- (101)-oriented alpha-cristobalite SiO2 with 4.9 Q3 Si-OH surface sites per nm², band of the Si-O stretch of OH bonded to Si (mixed with the bend of OH bonded to Hf and Si; bend of OH bonded to Si; the higher in wavenumber of 2 such; one mode per cell) at the reacting site after the step Hf-O-H* + SiH3(NiPr2) → Hf-O-SiH3* + HNiPr2 (earlier: HfCl4 binds at O-H and loses Cl as HCl, then H2O replaces the grafted group's Cl with OH, releasing HCl (three times)), in-plane cell area of 1.6 nm²: GGA-PBEsol (remark: the product may have lower forms) average interatomic distance in the bonds that stretch 1.621 Å